Calculated properties

At the LAK on r2SCAN geometries level, an O atom (bonded to 2 In, 1 Ga and 1 Zn; 3.58 Å from the defect) at interstitial H (charge -1; as a hydroxyl; nearest metals Ga at 2.4 Å, Zn at 2.6 Å, In at 2.8 Å, Zn at 3.3 Å and Zn at 3.4 Å) in InGaZnO4 (amorphous, low density, 4.75 g/cm³) (remark: such values missed their lab check; a learned potential made the glass; metals trap two of the electrons, and in HSE06 such forms are almost never as stable as charge +1; includes a lasting rearrangement of the glass; the sign means little, as η is near 1) shows a C_Q(¹⁷O) of 2.15 MHz.